1. ZrIr2Pd (P4/mmm), neutral Ir-on-Zr antisite, 32-atom cell, from the pure elements: DFT-PBEsol formation energy 4.38 eV
2. corundum-type Ti2O3 (R-3c), Ge substituting for Ti, 1 in 16: DFT-PBEsol density of states within about 0.4 eV of the Fermi level 0.502 states/eV per atom
3. KYRuH6 (F-43m), neutral Y vacancy, 72-atom cell: DD-r2SCANH (remark: doubtful) calculated widest gap near the Fermi level 1.505 eV
4. Pt2AuPd5 (#139): EAM (force field) shear modulus (Hill average) 53.65 GPa, Young's modulus (Hill average) 149.1 GPa, elastic constant C11 319.4 GPa, elastic constant C12 162.5 GPa, elastic constant C13 201.3 GPa, elastic constant C33 261.5 GPa
5. Ca4Zn3In(100) slab (#139), 7.8 Å thick film: DFT (LDA) density of states within about 0.2 eV of the Fermi level 0.817 states/eV per atom
6. Mo3VSe7Te (#8): r2SCAN+D3(BJ) mean spacing of the layers 6.432 Å
7. Tl2InWO3F3 (#146): DFT-PBEsol median energy of the optical transitions 5.685 eV
8. ScTeI (P3m1), sheet, 2 layers: HSE06+D3(BJ) calculated band gap 1.36 eV